We ran HSE on a regular C-C bond with added H near the interface of SiO2 on the polar faces of 4H-SiC (model 4) (1.1 Å into the 4H-SiC from interface 1, the Si face, (0001), of 4H-SiC against SiO2) (remark: one site in one model; this method missed its lab check) and found that its isotropic C-13 hyperfine coupling of the atom with the most spin (charge state 0) is 97.9 MHz.